| compound | case | theory | remark | polarization switching barrier [meV per formula unit] | energy of the polarization-reversed state with respect to the starting state, for a fixed dopant arrangement [meV per formula unit] | P$_s$ along c (ΔP/2) [μC cm⁻²] |
|---|---|---|---|---|---|---|
| wurtzite Al0.67Sc0.33N with Mg on 8.33% of the cation sites and Si on 8.33% of the cation sites | stress-free, one quasi-random Al24Sc16Si4Mg4N48 cell, uniform polarization reversal through the layered hexagonal structure | LDA | not checked against measurements | 53.9 | 5.0 | 107.8 |
| polar orthorhombic (Pca21) HfO2 with Al on 6.25% of the cation sites and Ta on 6.25% of the cation sites | (001) film at -2% biaxial strain, one quasi-random Hf28Al2Ta2O64 cell, uniform polarization reversal with oxygen crossing the cation planes, through Pbcm | GGA-PBEsol | not checked against measurements | 140.9 | 1.0 | 71.1 |